{"compound": "monoclinic SiTe5Y5", "space_group": "C2/m", "method": "r²SCAN+rVV10", "shear modulus G [GPa]": 35.3, "Young's modulus E [GPa]": 87.1, "Poisson's ratio ν": 0.23, "density ρ [g/cm^3]": 5.48, "incompressibility K [GPa]": 54.1, "Ranganathan–Ostoja-Starzewski anisotropy index": 0.95}